## bare Cu(111) versus amorphous HfO2 with 6.7 OH per nm², initial uptake of methoxo(methyl)bis(methylcyclopentadienyl)hafnium after the inhibitor butanethiol (100 Pa; a full layer wherever it stays), precursor at 10 Pa
transition-state theory on r²SCAN+rVV10 (no better than guessing on published processes) results
remark: this method missed its lab check on sticking probabilities; first steps on ideal surfaces, not a film's selectivity; one patch of a glass that a learned potential made; the limits are for a further step that takes 1 s or no time; this approach missed its lab check on selectivity; uptake on Cu(111) is rough; uptake on HfO2 is rough
lower limit of log10 r_uptake(Cu(111)) − log10 r_uptake(HfO2) at 150 °C: -30.8
lower limit of log10 r_uptake(Cu(111)) − log10 r_uptake(HfO2) at 250 °C: -26.9
upper estimate of log10 of the uptake rate on Cu(111) relative to HfO2 at 150 °C: -13.6
upper estimate of log10 of the uptake rate on Cu(111) relative to HfO2 at 250 °C: -10.8